{"formula": "SiC", "sg": "No. 216", "case": "Ga substituting for Si at an undissociated screw dislocation, Burgers vector 1/2⟨110⟩, line along ⟨110⟩, core structure: glide set, reconstructed with a double period, one defect per 12.3 Å of line", "xc": "HSE06 on r²SCAN geometries", "remark": "the same calculation in r2SCAN missed its lab check in Si", "defect–dislocation interaction energy, attraction counted as positive, Fermi energy 0.49 eV above the valence band edge [eV]": 1.77, "defect–dislocation interaction energy, attraction counted as positive, Fermi energy 2.23 eV above the valence band edge [eV]": 0.58}